{"formula": "CuNi6Ru", "sg": "P4/mmm, No. 123", "xc": "hybrid DFT (HSE06)", "DOS near EF (about ±0.2 eV) [states/eV per atom]": 0.359, "spin polarization near EF [%]": -32.37, "maximum local spin moment [Bohr magnetons]": 2.057}
{"formula": "Nb2Ta2C5", "sg": "Cm, No. 8", "case": "-1.2% biaxial strain in the (001) plane", "xc": "TM", "DOS near EF (about ±0.2 eV) [states/eV per atom]": 0.380}
{"formula": "MoAs2", "sg": "Cmc21, No. 36", "case": "at 12 GPa", "xc": "rMS-RPBEl", "DOS near EF (about ±0.2 eV) [states/eV per atom]": 0.158}
{"formula": "Al3Zn2NiY3", "sg": "P-62m, No. 189", "xc": "DFT (r2SCAN)", "DOS near EF (about ±0.2 eV) [states/eV per atom]": 0.606}
{"formula": "NbVRu3Sn2", "sg": "R3m", "xc": "TPSS", "DOS near EF (about ±0.2 eV) [states/eV per atom]": 0.084}
{"formula": "Ag3Ti2", "sg": "I4/mmm, No. 139", "xc": "PBEsol+SOC", "DOS near EF (about ±0.2 eV) [states/eV per atom]": 0.979, "maximum local spin moment [Bohr magnetons]": 0.590, "maximum absolute site-resolved orbital moment m_orb [Bohr magnetons]": 0.004}
{"formula": "Al4Cu5Pt", "sg": "P3m1, No. 156", "xc": "DFT-PBEsol", "remark": "doubtful", "DOS near EF (about ±0.2 eV) [states/eV per atom]": 0.301}
{"formula": "TaAl2C2", "sg": "C2/c, No. 15", "xc": "hybrid DFT (HSE06)", "DOS near EF (about ±0.2 eV) [states/eV per atom]": 0.199, "polycrystalline shear modulus in the Voigt-Reuss-Hill approximation [GPa]": 84.14, "E_Hill [GPa]": 218.6, "Poisson's ratio (Voigt–Reuss–Hill average)": 0.299, "polycrystalline longitudinal sound velocity [km/s]": 6.317, "polycrystalline shear wave velocity [km/s]": 3.385}
{"formula": "Ca3Cd", "sg": "Cmcm", "case": "on the lattice of Ca3Zn", "xc": "DFT (r2SCAN)", "DOS near EF (about ±0.2 eV) [states/eV per atom]": 1.024}
{"formula": "CrB-type ZrSi", "case": "-2% uniaxial strain along [001]", "xc": "HISS", "DOS near EF (about ±0.2 eV) [states/eV per atom]": 0.215, "average Fermi velocity [10⁵ m/s]": 5.887, "strain energy [meV/atom]": 4.387, "tension-positive uniaxial stress [GPa]": -4.210}
{"formula": "GaInNSb", "sg": "Pmmm, No. 47", "xc": "LDA (VWN)", "DOS near EF (about ±0.2 eV) [states/eV per atom]": 0.566, "average Fermi velocity [10⁵ m/s]": 6.370}
{"formula": "La4GeSi3", "sg": "Pmm2", "case": "+0.75% biaxial strain in the (001) plane", "xc": "r2SCAN+SOC", "DOS near EF (about ±0.2 eV) [states/eV per atom]": 0.856}
{"formula": "RhV3Hf2", "sg": "R-3m, No. 166", "xc": "OFR2", "DOS near EF (about ±0.2 eV) [states/eV per atom]": 0.612}
{"formula": "InFeHf2", "sg": "P4/mmm, No. 123", "xc": "DFT (LDA)", "DOS near EF (about ±0.2 eV) [states/eV per atom]": 0.987}
{"formula": "HfSi3C2Ge2", "sg": "P-4m2, No. 115", "xc": "hybrid DFT (HSE06)", "DOS near EF (about ±0.2 eV) [states/eV per atom]": 0.214}
{"formula": "Ru2CoPt4Ag", "sg": "P4/mmm", "xc": "DFT-PBEsol", "DOS near EF (about ±0.2 eV) [states/eV per atom]": 1.166, "spin polarization near EF [%]": -4.21, "polycrystalline shear modulus in the Voigt-Reuss-Hill approximation [GPa]": 108.2, "E_Hill [GPa]": 284.4, "C11 [GPa]": 353.1, "C12 [GPa]": 221.7}
{"formula": "AlTlRh4Sc2", "sg": "P4/mmm, No. 123", "xc": "DFT (r2SCAN)", "DOS near EF (about ±0.2 eV) [states/eV per atom]": 0.210, "polycrystalline shear modulus in the Voigt-Reuss-Hill approximation [GPa]": 79.63, "E_Hill [GPa]": 206.4, "C11 [GPa]": 274.2, "C12 [GPa]": 100.8, "C13 [GPa]": 132.9}
{"formula": "In2Ni2Mg3", "sg": "R-3m, No. 166", "xc": "DFT-PBEsol", "DOS near EF (about ±0.2 eV) [states/eV per atom]": 0.327, "polycrystalline shear modulus in the Voigt-Reuss-Hill approximation [GPa]": 31.70, "E_Hill [GPa]": 83.51, "C11 [GPa]": 142.2, "C12 [GPa]": 93.37, "C13 [GPa]": 31.66}
{"formula": "RuAgCu2", "sg": "P2/m", "case": "+1.2% biaxial strain in the (001) plane", "xc": "DFT-PBEsol", "DOS near EF (about ±0.2 eV) [states/eV per atom]": 0.485, "average Fermi velocity [10⁵ m/s]": 4.707, "strain energy [meV/atom]": 4.444, "avg. in-plane stress (+ = tension) [GPa]": 4.381}
{"formula": "HfCsSb", "sg": "P4/nmm, No. 129", "xc": "DFT-PBEsol", "DOS near EF (about ±0.2 eV) [states/eV per atom]": 1.060}
{"formula": "Sb2Te3", "sg": "R-3m", "xc": "r2SCAN-L", "remark": "doubtful", "DOS near EF (about ±0.2 eV) [states/eV per atom]": 0.301}
{"formula": "CsCl-type FeCo", "xc": "WC", "DOS near EF (about ±0.2 eV) [states/eV per atom]": 0.814, "average Fermi velocity [10⁵ m/s]": 3.691, "spin polarization near EF [%]": -61.46, "maximum local spin moment [Bohr magnetons]": 2.740, "measured": "ordered moment 2.8 μB (for Fe, ordered alloy, approximate, neutron diffraction and magnetization)"}
{"formula": "ordered Ge1.5Si1.5C", "sg": "Pm, No. 6", "case": "+1.5% biaxial strain in the (001) plane", "xc": "hybrid DFT (HSE06)", "DOS near EF (about ±0.2 eV) [states/eV per atom]": 0.067}
{"formula": "NiPdFeCo", "sg": "P2/m, No. 10", "xc": "DFT (r2SCAN)", "remark": "doubtful: the cell isn't fully relaxed", "DOS near EF (about ±0.2 eV) [states/eV per atom]": 0.626, "average Fermi velocity [10⁵ m/s]": 4.093, "spin polarization near EF [%]": -58.33, "polycrystalline shear modulus in the Voigt-Reuss-Hill approximation [GPa]": 71.97, "E_Hill [GPa]": 190.6, "maximum local spin moment [Bohr magnetons]": 3.201}
{"formula": "Al6Cu", "sg": "I4/mmm, No. 139", "case": "-2.25% biaxial strain in the (001) plane", "xc": "OFR2", "DOS near EF (about ±0.2 eV) [states/eV per atom]": 0.359}
{"formula": "Co2SiGe", "sg": "Cm", "xc": "DFT-PBEsol", "DOS near EF (about ±0.2 eV) [states/eV per atom]": 0.543}
{"formula": "Sr2AgAuBi2", "sg": "P-4m2", "case": "-2% uniaxial strain along [100]", "xc": "v2-sregTM", "DOS near EF (about ±0.2 eV) [states/eV per atom]": 0.080}
{"formula": "Mo2VS4", "sg": "C2/m, No. 12", "case": "+2.4% uniaxial strain along [001]", "xc": "DFT-PBEsol", "DOS near EF (about ±0.2 eV) [states/eV per atom]": 0.540, "spin polarization near EF [%]": -7.72, "maximum local spin moment [Bohr magnetons]": 1.290, "strain energy [meV/atom]": 4.876, "tension-positive uniaxial stress [GPa]": 4.414}
{"formula": "Au3Ge", "sg": "P63/mmc, No. 194", "xc": "DFT (r2SCAN)", "DOS near EF (about ±0.2 eV) [states/eV per atom]": 0.284}
{"formula": "AuPdSb4", "sg": "P4/mmm, No. 123", "xc": "WC", "DOS near EF (about ±0.2 eV) [states/eV per atom]": 0.348}
{"formula": "AuAgSn4", "sg": "I-4m2", "xc": "DFT-PBEsol", "DOS near EF (about ±0.2 eV) [states/eV per atom]": 0.468}
{"formula": "Ga5NAs4", "sg": "Imm2, No. 44", "xc": "DFT (r2SCAN)", "DOS near EF (about ±0.2 eV) [states/eV per atom]": 0.013}